Simulation summary

Compound  System  Functional  Remark  Result
monoclinic P21/c HfO2 co-doped with Si (6.25%) and Ti (6.25%) on the cation sublattice  stress-free, one quasi-random Hf28Si2Ti2O64 cell  r²SCAN+rVV10  a more distorted form of the stress-free monoclinic phase is lower  density (ρ) 9.510 g cm⁻³; ω_eff of the polar phonons 333 cm⁻¹
reaction Ir(MeCp)* → Ir(cyclo[C(CH2)CHCHCHCH])* + H* on Ir(100)  -  RPBE//rev-vdW-DF2  the barrier may be too low, as DFT didn't follow the whole path  barrier height from the adsorbed reactant to the transition state 1.29 eV